[r²SCAN] wurtzite-derived MoZn₃N₄, (001) plane strained biaxially by -2%: calculated E_g^dir = 2.710 eV
[N12] TiWTaC3 (space group P3m1): DOS within ~0.2 eV of E_F = 0.352 states/eV per atom
[OFR2] Ti7Ge (space group Pm-3): average volume per atom = 16 Å³ per atom
[optB88-vdW] Mo₆W₄TiZr (space group No. 12) (remark: doubtful: it includes the strain energy of another functional's geometry): E_form = -0.1 eV per atom
[GGA-PBEsol] Cu₂NiFe (space group No. 119): bulk elastic modulus = 189 GPa
[mBEEF] CuCa₂O₃ (space group No. 71), +1.5% strain along the [001] axis, no transverse cell relaxation: DOS within ~0.2 eV of E_F = 0.119 states/eV per atom
[HSE] BiScS₂ (space group No. 15), uniaxial strain ε = -1.6% along [010] (remark: doubtful): ΔE vs. the undeformed cell = 1.802 meV atom⁻¹
[GGA-PBEsol] CoIr3Pt8 (space group C2/m): net magnetization = 0.3 μB per atom
[PET-OMAD-S (machine-learned potential)] Al₃GaInN₅ (space group No. 44): average volume per atom = 12 Å³ per atom
[HSE] Ni₂SrK₂S₄ (space group No. 12) (remark: doubtful: it includes the strain energy of another functional's geometry): E_form = -1.1 eV per atom
[HSE] SnCoMnTi (space group No. 216): Voigt-Reuss-Hill Poisson ratio ν_VRH = 0.229, longitudinal sound velocity v_l (polycrystalline) = 6.626 km/s, transverse sound velocity v_t of the polycrystalline aggregate = 3.930 km/s, Debye temperature from elastic constants = 544.2 K
[HSE06+D3] As₂Se₃ (space group No. 166), (0001) plane strained biaxially by +2.4%: calculated E_g^dir = 0.724 eV, ΔE vs. the undeformed cell = 10.39 meV atom⁻¹, mean biaxial stress (tension positive) = 2.974 GPa; vs measured: unstrained As2Se3 (phase not stated): smallest direct gap = 2.2 eV (single crystal, optical absorption and photoconduction)
[r²SCAN] CuAu₂Mo (space group No. 123): lowest ω_opt(Γ) (< 0 if imaginary) = 75.97 cm⁻¹
[GGA-PBEsol] In₃GaAs₄ (space group No. 10): average volume per atom = 22 Å³ per atom
[WC] YFe2S3 (space group P-3m1) (remark: not the ground state): net magnetization = 1.2 μB per atom
[PET-OMAD-S (machine-learned potential)] InNa₂SbI₆ (space group No. 146): average volume per atom = 40 Å³ per atom
[r²SCAN] Nb4Au (space group Fmmm): lowest ω_opt(Γ) (< 0 if imaginary) = 42.46 cm⁻¹
[mBEEF] Ba₃SrS₄ (space group No. 123): hole effective mass (harmonic mean over directions) = 0.699 m_0
[DFT-LDA] V5RuGa2 (space group P-4m2): DOS within ~0.2 eV of E_F = 1.117 states/eV per atom
[HSE06+BSE] WZnO₄ (space group No. 88): lowest direct exciton binding energy = 0.533 eV, BSE refractive index at 589 nm = 2.258; vs measured: WZnO4 (P2/c): refractive index = 2.2
[HSE] NiRh₂MgC (space group No. 123), (110) plane strained biaxially by -0.8%: calculated E_gap = 0.0 eV
[HSEsol+SOC] AlAuSe₂ (space group No. 115): calculated E_g^dir = 0.574 eV
[MACE-MPA-0 (machine-learned potential)] Pd2AuAgSn (space group P3m1): E_form = -0.2 eV per atom
[SCAN+rVV10] In₃GaPAs₃ (space group No. 8): E_form = -0.3 eV per atom